According to strained cells' stresses (r2SCAN+rVV10), PbSnGeTe3 in Cm (temperature: 600, bands: hse06, carriers: holes, doping: 19) has an input longitudinal modulus for the AMSET calculation of 57 GPa.
According to DFT-r2SCAN, YScH2O2 in I-42d (temperature: 300) has a c-axis lattice thermal conductivity at 300 K from the Boltzmann transport equation with r2SCAN of 12.38 W/(m K).
At the r2SCAN+rVV10 level, Zn2InAsSe2 in P3m1 shows a modulus of rigidity of 28 GPa and a Young's modulus of elasticity of 73 GPa.
According to DFT-HSE06, Mg2ZnSe2S in Cmc2_1 has a cell volume per atom of 24.1 Å³/atom.
According to DFT-r2SCAN, PdIBr in I-4 has an enthalpy of formation of -0.34 eV per atom.
According to r2SCAN, from the optical spectrum, Au10Ga2Al33N35 in P3m1 (wavelength: 555, thickness: 200) has an ωp,intra of 2.73 eV.
According to DFT-r2SCAN, Ni2Rh2Pt in I4/mmm has a magnetic moment of 0.00 μB per atom.
According to DFT-r2SCAN, the (010) surface of ZnGa2GeN4 in Pc has a surface formation energy of 1.56 J m-2.
At the DFT-r2SCAN level, delafossite CuCoO2 in R-3m shows an ion-clamped dielectric constant (r²SCAN) of 10.44.
At the DFT-PBEsol level, a (210)-oriented surface of thallium monosulfide in Fm-3m shows a WF of 4.25 eV.
According to DFT-HSE06, HfTiNb4O8N4 in C2/m has a magnetic moment of 0.00 μB per atom.
According to DFT-r2SCAN, the (102) surface of BaHfTe3 in Pnma has a surface formation energy of 0.35 J m-2.